We ran r2SCAN+U on Cr(Se2O5)(HSeO3) (Pnma) and found that its magnetic moment is 0.00 μB/atom.

We ran r2SCAN+U on NiCrTeO6 (P-31c) and found that its magnetic moment is 0.00 μB/atom.

We ran r²SCAN on VFe6Si (P4/mmm) and found that its magnetic moment is 1.50 μB/atom.

We ran r²SCAN on K2BaOsO5 (Immm) and found that its magnetic moment is 0.00 μB/atom.

We ran r²SCAN on Ti3Pd3Au2 (P4/mmm) and found that its magnetic moment is 0.00 μB/atom.

When Ti6CrGa5 (Immm) is calculated with r²SCAN, the magnetic moment is 0.14 μB/atom.

When CeCo2Si2 (I4/mmm) is calculated with r²SCAN, the magnetic moment is 0.09 μB/atom.

When CuC10O2N2H8S2 (P-1) is calculated with r2SCAN+rVV10, the magnetic moment is 0.04 μB/atom.